DFT results

| Crystal | Symmetry | Functional | Result |
|---|---|---|---|
| Y2PdAu | P4/mmm, #123 | DFT (r2SCAN) | imaginary dielectric function ε2 (interband only) at 3 eV 4.1; imaginary dielectric function ε2 (interband only) at 5 eV 9.4 |
| C32H28CuN4O8 | P-1, #2 | r²SCAN+rVV10 | electron effective mass mn* (density of states) 4.6 m_0; effective conduction band density of states (300 K) 2.5e+20 cm^-3; gap to the next-higher conduction band in the same spin channel 0.10 eV; spin splitting between the conduction band edges 0.02 eV; valence-band density-of-states effective mass 14 m_0; effective density of states in the valence band at 300 K 1.3e+21 cm^-3 |